Simulation summary

Hf3ZrC2Te2 in P3m1, trigonal, neutral nitrogen interstitial, 32-atom supercell, elemental reference states; DFT-PBEsol; defect formation energy: 1.0 eV